aqueous Si–Si bond cleavage in SiH(SiH3)(OH)-SiH3 (a cluster model of silicon) by H2O with the assistance of NH3, 3 further explicit waters, etchant at 1 mol/L, associative path by DLPNO-CCSD(T)/CBS//B3LYP-D4 plus ωB97M-V/SMD solvation (remark: this method missed its lab check) -> Gibbs energy barrier at 25 °C (largest rise from the reactants or any minimum reached first) 64.7 kJ/mol, log10 of the Eyring rate per bond in s⁻¹ (25 °C, 1 mol/L of etchant) 1.5
Hf-O bond breaking by acid hydrolysis (H3O⁺, aqueous) in the Hf(OH)3-OHf(OH)3 cluster model of HfO2, 6 further explicit waters, etchant at 1 mol/L, hydrolysis by ωB97M-V/C-PCM//B3LYP-D4 (remark: this method missed its lab check; the metal has fewer neighbors than in many solids, so may react far more easily than its film; the metal may hold too few waters; ωB97M-V's barriers on metals are below measured ones; forms with a further bridge, which can be much lower, were left out) -> Gibbs energy barrier at 25 °C (largest rise from the reactants or any minimum reached first) 80.7 kJ/mol, log10 of the Eyring rate per bond in s⁻¹ (25 °C, 1 mol/L of etchant) -1.4
aqueous cleavage of the Si-O bond of SiF-O at a corner of the cage Si4O6, whose other corners bear H (a cluster model of SiO2) by water (helped by H3PO4), 3 further explicit waters, etchant at 1 mol/L, an alternative to the lowest path found, associative path by PBE0-D3(BJ)/SMD//B3LYP-D4 (remark: this method missed its lab check) -> Gibbs energy barrier at 25 °C (largest rise from the reactants or any minimum reached first) 40.0 kJ/mol
oxidation of the Ge–Si bond in the SiGe cluster model Ge(OH)F2-SiH3 by H2O2 in aqueous solution, 3 further explicit waters, etchant at 1 mol/L, multistep oxidation by LC-ωPBE-D3(BJ)/SMD//B3LYP-D4 (remark: this method missed its lab check; ωB97M-V's barriers for Ge and SiGe are far above those from measured etch rates) -> Gibbs energy barrier at 25 °C (largest rise from the reactants or any minimum reached first) 107.5 kJ/mol, log10 of the Eyring rate per bond in s⁻¹ (25 °C, 1 mol/L of etchant) -6.0
Ge–O rupture in Ge(GeH3)3–OGeH3 by HCl in aqueous medium (cluster model, native GeOx), 3 further explicit waters, etchant at 1 mol/L, its parts already together, associative path by PBE0-D3(BJ)/SMD//B3LYP-D4 (remark: this method missed its lab check; rough, as its top isn't a saddle) -> Gibbs energy barrier at 25 °C (largest rise from the reactants or any minimum reached first) 32.6 kJ/mol, log10 of the Eyring rate per bond in s⁻¹ (25 °C, 1 mol/L of preassociated etchant) 7.1
the aqueous cleavage of the Si-N bond of Si(NHSiH3)3-NH2 (a cluster model of silicon nitride) by water (helped by HF), 3 further explicit waters, etchant at 1 mol/L, associative path by ωB97M-V/C-PCM//B3LYP-D4 (remark: this method missed its lab check; another of the molecules may react from a side branch more easily; ωB97M-V's Si-N barriers are far below those from measured etch rates) -> Gibbs energy barrier at 25 °C (largest rise from the reactants or any minimum reached first) 45.8 kJ/mol, log10 of the Eyring rate per bond in s⁻¹ (25 °C, 1 mol/L of etchant) 4.8
Ge–Ge bond oxidation in GeH(GeH3)(OH)-GeH3 (a germanium cluster model) by H2SO5 in aqueous solution, 3 further explicit waters, etchant at 1 mol/L, its parts already together, multistep oxidation by ωB97M-V/C-PCM//B3LYP-D4 (remark: this method missed its lab check; B3LYP-D4 and ωB97M-V disagree, so the saddle may be misplaced; probably too high, as this functional overestimates saddles with a long O-O bond; ωB97M-V's barriers for Ge and SiGe are far above those from measured etch rates) -> Gibbs energy barrier at 25 °C (largest rise from the reactants or any minimum reached first) 116.2 kJ/mol, log10 of the Eyring rate per bond in s⁻¹ (25 °C, 1 mol/L of preassociated etchant) -7.6
the aqueous cleavage of the B-O bond of BF2-OSi(OH)3 (a cluster model of borosilicate glass) by H2F3⁻, 3 further explicit waters, etchant at 1 mol/L, associative path by LC-ωPBE-D3(BJ)/SMD//B3LYP-D4 (remark: this method missed its lab check) -> Gibbs energy barrier at 25 °C (largest rise from the reactants or any minimum reached first, even off the path) 92.7 kJ/mol, log10 of the Eyring rate per bond in s⁻¹ (25 °C, 1 mol/L of etchant) -3.4
Ta-O bond breaking by HF2⁻(aq) in Ta2O5 modeled as a TaO(OH)2-OTaO(OH)2 cluster, 2 further explicit waters, etchant at 1 mol/L, a path on which the metal first binds the new group by r2SCAN-D4/SMD//B3LYP-D4 (remark: this method missed its lab check; the metal has fewer neighbors than in many solids, so may react far more easily than its film; the metal may hold too few waters; ωB97M-V's barriers on metals are below measured ones; forms with a further bridge, which can be much lower, were left out) -> Gibbs energy barrier at 25 °C (largest rise from the reactants or any minimum reached first) 67.0 kJ/mol, log10 of the Eyring rate per bond in s⁻¹ (25 °C, 1 mol/L of etchant) 1.1
the aqueous cleavage of the Si-Br bond of Si(SiH3)3-Br (a cluster model of silicon after a halogen's etch) by HF2⁻, 6 further explicit waters, etchant at 1 mol/L, associative path by PBE0-D3(BJ)/SMD//B3LYP-D4 (remark: this method missed its lab check) -> Gibbs energy barrier at 25 °C (largest rise from the reactants or any minimum reached first) 31.1 kJ/mol, log10 of the Eyring rate per bond in s⁻¹ (25 °C, 1 mol/L of etchant) 7.3
hydrolytic cleavage of the silicon–germanium bond of the SiGe model compound Si(GeH3)(OH)2-GeH3 by H2O in an aqueous medium, 2 further explicit waters, in pure water, associative path by ωB97M-V/C-PCM//B3LYP-D4 (remark: this method missed its lab check; ωB97M-V's barriers for Ge and SiGe are far above those from measured etch rates) -> Gibbs energy barrier at 25 °C (largest rise from the reactants or any minimum reached first) 84.6 kJ/mol, log10 of the Eyring rate per bond in s⁻¹ (25 °C, in pure water) -2.0
Al-N bond breaking by HCl(aq) in AlN modeled as an AlF2(H2O)-NHAl(OH)2(H2O) cluster, 3 further explicit waters, etchant at 1 mol/L, its parts already together, a path on which the metal first binds the new group by PBE0-D3(BJ)/SMD//B3LYP-D4 (remark: this method missed its lab check; the metal has fewer neighbors than in many solids, so may react far more easily than its film; the metal may hold too few waters; ωB97M-V's barriers on metals are below measured ones; forms with a further bridge, which can be much lower, were left out) -> Gibbs energy barrier at 25 °C (largest rise from the reactants or any minimum reached first) 63.5 kJ/mol, log10 of the Eyring rate per bond in s⁻¹ (25 °C, 1 mol/L of preassociated etchant) 1.7
OH⁻ attack on the Si-O bond of Si(OH)3-OH in water, 4 further explicit waters, etchant at 1 mol/L, associative path by r2SCAN-D4/SMD//B3LYP-D4 (remark: this method missed its lab check) -> Gibbs energy barrier at 25 °C (largest rise from the reactants or any minimum reached first) 50.8 kJ/mol, log10 of the Eyring rate per bond in s⁻¹ (25 °C, 1 mol/L of etchant) 3.9
wet-etch reaction in which aqueous F⁻ breaks the Si-Si bond of silicon modeled as a Si(OH)3-SiH2F cluster, 3 further explicit waters, etchant at 1 mol/L, associative path by DLPNO-CCSD(T)/CBS//B3LYP-D4 plus ωB97M-V/SMD solvation (remark: this method missed its lab check) -> Gibbs energy barrier at 25 °C (largest rise from the reactants or any minimum reached first) 52.1 kJ/mol, log10 of the Eyring rate per bond in s⁻¹ (25 °C, 1 mol/L of etchant) 3.7
aqueous cleavage of the Si-O bond of Si(CH2NH2)(OH)2-OSiH3 (a cluster model of a low-k film or a silane's monolayer) by F⁻, 3 further explicit waters, etchant at 1 mol/L, associative path by PBE0-D3(BJ)/SMD//B3LYP-D4 (remark: this method missed its lab check) -> Gibbs energy barrier at 25 °C (largest rise from the reactants or any minimum reached first) 56.6 kJ/mol, log10 of the Eyring rate per bond in s⁻¹ (25 °C, 1 mol/L of etchant) 2.9
Al-As bond breaking by H3PO4(aq) in AlAs modeled as an Al(OH)2(H2O)-AsH2 cluster, 3 further explicit waters, etchant at 1 mol/L, an alternative to the lowest path found, direct path with no adduct by ωB97M-V/SMD//B3LYP-D4 (remark: this method missed its lab check; the metal has fewer neighbors than in many solids, so may react far more easily than its film; the metal may hold too few waters; ωB97M-V's barriers on metals are below measured ones) -> Gibbs energy barrier at 25 °C (largest rise from the reactants or any minimum reached first) 41.8 kJ/mol